Calculated properties

1. potassium lithium manganese oxide (KLiMn2O5) [P1]: DFT-PBEsol heat of formation -1.9 eV per atom
2. GeF4 [I-43m]: r2SCAN+rVV10 heat of formation -2.5 eV per atom
3. potassium titanium fluoride (KTiF4) [Immm]: r2SCAN+U heat of formation -3.5 eV per atom
4. Cu3PtTe2I3 [P-3m1]: r2SCAN+rVV10 heat of formation -0.3 eV per atom